First-principles data

r²SCAN+rVV10 predicts that Cr(CO)6/c-TaN(100), clean surface, distorted (molecular adsorption, coverage 0.65 nm⁻²) (remark: the thin slab distorts; the surface is metastable, as it has a lower form; at best metastable, as a reacted form is lower in r2SCAN+rVV10) has an E_def,surf of 2.99 eV, a deformation energy of the adsorbate of 5.31 eV, an adsorbate-surface interaction energy relative to the deformed fragments of -11.21 eV and a nonlocal dispersion contribution to the adsorption energy of -0.97 eV.
r²SCAN+rVV10 predicts that atomic O adsorbed on diamond(111), with one H on each top C atom (coverage 1.14 per nm²) (remark: the gap nearly closes, so it's sensitive to the cell and method; at best metastable, as a reacted form is lower in r2SCAN+rVV10) has an E_def,surf of 0.01 eV, an adsorbate-surface interaction energy relative to the deformed fragments of -0.43 eV, a nonlocal dispersion contribution to the adsorption energy of -0.06 eV, a change in zero-point energy upon adsorption of 0.01 eV and a maximum harmonic frequency of the adsorbate of 124 1/cm.
r²SCAN+rVV10 gives EtOH adsorbed on amorphous SiO2 with 4.1 Si-CH3 per nm² (molecular adsorption, coverage 0.69 nm⁻²) (remark: one small patch, and a learned potential made the glass) an E_def,surf of 0.02 eV, a deformation energy of the adsorbate of 0.01 eV, an adsorbate-surface interaction energy relative to the deformed fragments of -0.53 eV and a nonlocal dispersion contribution to the adsorption energy of -0.29 eV.
r²SCAN+rVV10 gives C2H4 on the (0001) face of β-Si3N4 with surface densities of 6.0 nm⁻² F and 6.0 nm⁻² NH (molecular adsorption, coverage 0.67 nm⁻²) an E_def,surf of 0.01 eV, a deformation energy of the adsorbate of 0.00 eV, an adsorbate-surface interaction energy relative to the deformed fragments of -0.29 eV, a nonlocal dispersion contribution to the adsorption energy of -0.15 eV, a change in zero-point energy upon adsorption of 0.03 eV and a maximum harmonic frequency of the adsorbate of 3224 1/cm.
r²SCAN+rVV10 predicts that BCl3 adsorbed on amorphous HfO2 with 6.7 OH per nm² (coverage 0.84 per nm², intact) (remark: one small patch, and a learned potential made the glass; a bond of the surface opens) has an E_def,surf of 1.21 eV, a deformation energy of the adsorbate of 2.21 eV, an adsorbate-surface interaction energy relative to the deformed fragments of -5.67 eV, a nonlocal dispersion contribution to the adsorption energy of -0.38 eV, a change in zero-point energy upon adsorption of 0.03 eV and a maximum harmonic frequency of the adsorbate of 1079 1/cm.
r²SCAN+rVV10 predicts that acetylacetone (enol) adsorbed on hydroxylated wurtzite ZnO(10-10), with 3.0 terminal OH, 3.0 bridging OH and 3.0 H2O per nm² (molecular adsorption, coverage 0.75 nm⁻²) (remark: at best metastable, as a reacted form is lower in r2SCAN+rVV10) has an E_def,surf of 0.07 eV, a deformation energy of the adsorbate of 0.02 eV, an adsorbate-surface interaction energy relative to the deformed fragments of -0.82 eV and a nonlocal dispersion contribution to the adsorption energy of -0.37 eV.
r²SCAN+rVV10 gives GeCl4 on 1 ML fcc-site H preadsorbed on Ru(0001) (molecular adsorption, coverage 0.99 nm⁻²) an E_def,surf of 0.00 eV, a deformation energy of the adsorbate of 0.00 eV, an adsorbate-surface interaction energy relative to the deformed fragments of -0.46 eV, a nonlocal dispersion contribution to the adsorption energy of -0.37 eV, a change in zero-point energy upon adsorption of 0.01 eV and a maximum harmonic frequency of the adsorbate of 451 1/cm.
r²SCAN+rVV10 predicts that SiH2(NMe2)2 adsorbed on Si(100)-(2×1), with one H on each dimer atom (molecular adsorption, coverage 0.85 nm⁻²) has an E_def,surf of 0.02 eV, a deformation energy of the adsorbate of 0.01 eV, an adsorbate-surface interaction energy relative to the deformed fragments of -0.51 eV and a nonlocal dispersion contribution to the adsorption energy of -0.39 eV.
r²SCAN+rVV10 predicts that HfCl4/hydroxylated m-ZrO2(-111), bridging OH density 4.5 nm⁻² (molecular adsorption, coverage 0.75 nm⁻²) (remark: a bond of the surface opens) has an E_def,surf of 1.72 eV, a deformation energy of the adsorbate of 1.96 eV, an adsorbate-surface interaction energy relative to the deformed fragments of -7.14 eV, a nonlocal dispersion contribution to the adsorption energy of -0.59 eV, a change in zero-point energy upon adsorption of 0.03 eV and a maximum harmonic frequency of the adsorbate of 352 1/cm.
r²SCAN+rVV10 gives Si(nPr)(OMe)3 adsorbed on Mo(110), with half a layer of O in threefold hollows (2×1) (molecular adsorption, coverage 0.55 nm⁻²) an E_def,surf of 0.13 eV, a deformation energy of the adsorbate of 0.32 eV, an adsorbate-surface interaction energy relative to the deformed fragments of -2.24 eV and a nonlocal dispersion contribution to the adsorption energy of -0.90 eV.
r²SCAN+rVV10 gives ZnEt2 adsorbed on hydroxylated α-Al2O3(0001), with 15.3 bridging OH per nm² (coverage 0.73 per nm², intact) an E_def,surf of 0.12 eV, a deformation energy of the adsorbate of 0.54 eV, an adsorbate-surface interaction energy relative to the deformed fragments of -1.54 eV and a nonlocal dispersion contribution to the adsorption energy of -0.42 eV.
r²SCAN+rVV10 predicts that bis(1-dimethylamino-2-propoxo)copper adsorbed on bare Cu(111) (molecular adsorption, coverage 0.67 nm⁻²) (remark: partly dissociated, with a bond stretched by over 18%) has an E_def,surf of 0.27 eV, a deformation energy of the adsorbate of 1.70 eV, an adsorbate-surface interaction energy relative to the deformed fragments of -4.77 eV and a nonlocal dispersion contribution to the adsorption energy of -1.16 eV.
r²SCAN+rVV10 gives SiH3(NEt2) adsorbed on bare W(110) (molecular adsorption, coverage 0.88 nm⁻²) an E_def,surf of 0.20 eV, a deformation energy of the adsorbate of 2.24 eV, an adsorbate-surface interaction energy relative to the deformed fragments of -6.25 eV and a nonlocal dispersion contribution to the adsorption energy of -0.72 eV.
r²SCAN+rVV10 gives HfCl4 adsorbed on bare GaP(110) (coverage 0.80 per nm², intact) an E_def,surf of 0.41 eV, a deformation energy of the adsorbate of 1.32 eV, an adsorbate-surface interaction energy relative to the deformed fragments of -3.20 eV, a nonlocal dispersion contribution to the adsorption energy of -0.46 eV, a change in zero-point energy upon adsorption of 0.01 eV and a maximum harmonic frequency of the adsorbate of 379 1/cm.
r²SCAN+rVV10 gives nitrogen adatom on the clean GaAs (110) surface (at an adsorbate coverage of 0.74 per square nanometre) (remark: a bond of the surface opens) an E_def,surf of 1.73 eV, an adsorbate-surface interaction energy relative to the deformed fragments of -4.97 eV, a nonlocal dispersion contribution to the adsorption energy of -0.07 eV, a change in zero-point energy upon adsorption of 0.09 eV and a maximum harmonic frequency of the adsorbate of 804 1/cm.
r²SCAN+rVV10 predicts that TiF4 adsorbed on bare CoSi2(111), ending in a Si-Co-Si trilayer (coverage 0.91 per nm², intact) has an E_def,surf of 0.19 eV, a deformation energy of the adsorbate of 2.95 eV, an adsorbate-surface interaction energy relative to the deformed fragments of -4.19 eV, a nonlocal dispersion contribution to the adsorption energy of -0.35 eV, a change in zero-point energy upon adsorption of 0.01 eV and a maximum harmonic frequency of the adsorbate of 768 1/cm.